Calculated properties

At the r2SCAN molecular dynamics level, the recoil ejection of Si from the surface of Si(111), with one CH3 on each top Si atom (kick along the outward normal to the Si atom, which has 4 Si-Si bonds to the surface and lies 3.09 Å below the highest atom, 1.15 nm² cell at 0 K, one trajectory after a recoil of 16.5 eV) shows a peak restoring force on Si of 6.33 eV/Å, an upward displacement of the Si atom at maximum force of 1.96 Å, a polar angle of the outgoing velocity as the Si comes free of 42 °, a kinetic energy of Si parallel to the surface at the moment of escape of 0.19 eV, a kinetic energy of the substrate when Si clears the surface of 4.75 eV and a largest displacement of any substrate atom when the silicon atom breaks free of the surface of 2.26 Å.